Within DFT-HSE06, a F–C defect pair (F_O–C_O) in monoclinic ZrO2 in P2_1/c, no. 14 (charge 0, spin 1/2, on the O site with 4 Zr at a mean 2.21 Å and the O site with 3 Zr at a mean 2.09 Å, about C1 symmetry, nucleus: Zr with 5 O at 2.03 to 2.30 Å, 1 C at 2.20 Å and 1 F at 2.35 Å, 2.2 Å from the atom with the most spin) (remark: this charge is never the stable one; the isotropic part is numerically unsure by about 3 MHz; the isotropic part lacks core polarization) is found to have an isotropic component of the ⁹¹Zr hyperfine tensor of -26.2 MHz.